With PBEsol on HSE06 geometries, we obtain for the ($\mathrm{Al_{La}}$ + $\mathrm{N_{O}}$) complex in hexagonal lanthanum oxide in No. 164 (charge +2, spin 1/2, on the O site with 4 La at a mean 2.39 Å, about C1 symmetry, nucleus: Al with 3 O at 1.78 Å and 1 N at 1.94 Å, part of the defect, 1.94 Å from the atom with the most spin) (remark: the isotropic part lacks core polarization) an isotropic component of the aluminum-27 hyperfine interaction of -21.8 MHz and a ²⁷Al anisotropic hyperfine constant b (A∥ = a + 2b) of 1.47 MHz.
With r²SCAN+rVV10//rev-vdW-DF2, we obtain for CuCl(ads) → Cu(ads) + Cl(ads) on Al-terminated θ-CuAl$_{2}$(001) with a preadsorbed Cu coverage of 5.5 nm⁻² (1.46 nm² of surface per periodic cell) (remark: the same calculation in rev-vdW-DF2 missed its lab check on clean surfaces' barriers; the layer has a lower arrangement that the search missed; the surface itself rearranges; the layer rearranges into a lower form than its reference; a lower path, on which other bonds change too, may exist) an E$_{a}$,app (from the gas-phase reactant) of -3.79 eV.
Calculations on an O atom (neighbours In at 2.01 Å (which has 5 O), In at 2.08 Å (5 O), In at 2.13 Å (6 O); 3.47 Å from the defect) at an O vacancy holding one H (charge +1; as H on metal; the missing O was bonded to 2 In and 1 Zn; nearest metals Zn at 1.8 Å, In at 2.1 Å, In at 2.6 Å, In at 3.7 Å and Zn at 3.8 Å) in amorphous In-Zn oxide (In:Zn = 2:1) with HSE06 on r²SCAN geometries (remark: such values missed their lab check; a learned potential made the glass; includes a lasting rearrangement of the glass) yield an oxygen-17 quadrupolar coupling C_Q of 5.10 MHz and a η$_{Q}$ of 0.86.
Calculations on the band of the antisymmetric Mo-N stretch of NH2 bonded to two Mo (2 modes per cell) at the reacting site after the step N2H4 → NH2* + NH2* (N2H4 dissociates at its N-N bond) on bare Mo(110) surface (cell covering 1.1 square nanometres) with rev-vdW-DF2 (remark: such values missed their lab check in r2SCAN+rVV10; the product may have lower forms) yield a mean harmonic wavenumber weighted by IR intensity of 332 cm⁻¹.